Simulation summary

According to hybrid DFT (HSE06), P replacing Ge (site 1 of 9) in Ge9Si5 (Imm2, no. 44) (1-in-18 replacement) (remark: doubtful: it includes the strain energy of another functional's geometry) has an energy of substitution of 0.67 eV.